When protactinium osmium silicide (Pa₂OsSi₂) (Immm) is calculated with DFT-r2SCAN, the V_zz at the Os nucleus is 9.91 ×10²¹ V/m², the η of the EFG at Os is 0.48, the magnitude of C_Q(Os) is 206 MHz and the highest ν_NQR(Os) is 107 MHz.

When scandium gold tin nitride (Sc₄AuSnN) (Cmcm) is calculated with DFT-r2SCAN, the V_zz at the Au nucleus is 38.9 ×10²¹ V/m², the η of the EFG at Au is 0.23, the magnitude of C_Q(Au) is 514 MHz and the highest ν_NQR(Au) is 259 MHz.

When NiCu8Au2 (C2/m) is calculated with DFT-r2SCAN, the V_zz at the Au nucleus is -1.96 ×10²¹ V/m² and the η of the EFG at Au is 0.31.

We ran DFT-r2SCAN on the Y-Pd-Au compound YPd₁₄Au (P4/mmm) and found that its V_zz at the Au nucleus is 1.51 ×10²¹ V/m², its η of the EFG at Au is 0.00, its magnitude of C_Q(Au) is 19.9 MHz and its highest ν_NQR(Au) is 9.96 MHz.